First-principles data

PtIrSc₂(001) slab (space group P4/mmm), outermost layer half a plane of Pt, subsurface Sc
functional: DFT (r2SCAN)
outward relaxation of surface Pt atoms relative to the slab center: -0.22 angstrom

chalcopyrite BeGeP₂, Al_Be center
functional: r²SCAN with HSE06 band edges
remark: further charges may be stable
(0/1+) donor level above the valence band: 1.57 eV
(0/1+) donor level below the conduction band: 0.05 eV

Ti6CO3N2 (space group C2/m), (100) surface, ending in Ti over TiON
functional: DFT (r2SCAN)
direction-averaged surface stress (tensile positive): 4.6 N/m

anti-CdCl2-type Y₂C, isolated Ir solute atom
functional: r²SCAN+rVV10
remark: it replaces C
solution energy referenced to the solute chemical potential at saturation: 1.66 eV
volume change: 14.1 Å³ per solute atom

Ba₄As₂Te(001) slab (space group I4₁/amd), outermost layer half a plane of Te, subsurface 2 Ba, from the bulk band edges
functional: hybrid DFT (HSE06)
electron affinity χ: 2.03 eV

quartz (SiO₂) (space group P3₂21), S_O-S_O complex
functional: hybrid DFT (HSE06)
E_b for S_O (q = +1) + S_O (q = +1) ⇌ (S_O-S_O) (q = +2) (positive means attraction): 0.79 eV
E_b for S_O (q = 0) + S_O (q = +1) ⇌ (S_O-S_O) (q = +1) (positive means attraction): 0.76 eV
E_b for S_O (q = 0) + S_O (q = 0) ⇌ (S_O-S_O) (q = 0) (positive means attraction): 0.05 eV

diamond-cubic Ge (space group Fd-3m), S on Ge's site, in the growth that favours it most
functional: r²SCAN with HSE06 band edges
remark: further charges may be stable
energy of formation for net charge +2 with the electron chemical potential at the VBM: 1.69 eV
energy of formation for net charge +1 with the electron chemical potential at the VBM: 1.75 eV
energy of formation for net charge 0 with the electron chemical potential at the VBM: 2.19 eV
energy of formation for net charge -1 with the electron chemical potential at the VBM: 3.01 eV
energy of formation for net charge -2 with the electron chemical potential at the VBM: 3.71 eV
energy of formation for net charge -3 with the electron chemical potential at the VBM: 4.78 eV

Bi₃.₅₇₁Sb₀.₄₂₉GeTe₇ (space group P3̄m1), chemically disordered alloy
functional: hybrid DFT (HSE06)
calculated band gap: 0.91 eV

alpha-Al₂O₃, Ca_Al-V_Al complex
functional: hybrid DFT (HSE06)
remark: Ca_Al–v_Al(-1) can rearrange into a lower defect; Ca_Al–v_Al can rearrange into a lower defect
magnetic moment (q = -1): 1 μ_B

L12 AuCu₃, isolated Al solute atom
functional: DFT (r2SCAN)
remark: it replaces Cu; with a chemical potential of -0.03 eV for the replaced atom
solution energy relative to the elemental solute: -0.75 eV

delta-SnAu(0001) slab, outermost layer half a plane of Sn, subsurface Au
functional: DFT (r2SCAN)
direction-averaged surface stress (tensile positive): 1.9 N/m

Bi₂Sr₂O₅ (space group P2₁/m), Li_Sr center, site 2e at 0.11 0.25 0.15, in the growth that favours it most
functional: r²SCAN with HSE06 band edges
remark: further charges may be stable
energy of formation for net charge 0 with the electron chemical potential at the VBM: 2.06 eV
energy of formation for net charge -1 with the electron chemical potential at the VBM: 3.36 eV